H₂S₂Sr (P3̄m1), 2D sheet, number of layers: 4; HSE06+D3; calculated band gap: 4.81 eV